Calculated properties

Crystal & Space group & Case & Method & Remark & [001] migration barrier ΔE$_{mig}$ without zero-point vibrational energy (ZPVE) [eV] & ZPE-corrected migration barrier in the [001] direction (ZPE from r2SCAN) [eV] \\
\hline
Ru & P6$_3$/mmc, #194 & migration of the hydrogen interstitial & r²SCAN+rVV10 on rescaled r²SCAN geometries & the same calculation in r2SCAN missed its lab check on activation energies & 0.52 & 0.57 \\
Al$_2$Cu & I4/mcm, #140 & migration of the hydrogen interstitial & r²SCAN+rVV10 on rescaled r²SCAN geometries & not checked against measurements; in at least one functional the barrier is too small to resolve & 0.06 & 0.00 \\
TaN & P$\bar{6}$m2, #187 & migration of the oxygen interstitial & PBEsol on rescaled r²SCAN geometries & not checked against measurements; a lower path may have been missed & 3.55 & 3.51 \\